First-principles data

- fluorinated monoclinic HfO2(-111), with 18.3 F per nm², surface Hf atom (bonded to 5 F and 2 O, and to N of the adsorbate; 1.1 Å below the adsorbate-free surface's top heavy atom) beside intact adsorbed Zr(NMe2)4, coverage 0.76 per nm²: r²SCAN ΔSCF on r²SCAN+rVV10 geometries (remark: its lab check passed, but had no case like this; the surface is metastable, as it has a lower form; a bond of the surface opens; less sure for a transition metal in a compound) ΔBE(Hf 4f7/2) vs. the substrate peak 1.30 eV, ΔBE_initial(Hf 4f7/2) vs. substrate peak 1.11 eV, relaxation contribution to the Hf 4f7/2 chemical shift with respect to the substrate peak 0.19 eV